We ran RPBE on a (1 0 0)-oriented surface of lithium nickel antimonide (LiNiSb) in No. 215 and found that its adsorption energy of H by RPBE is -0.20 eV.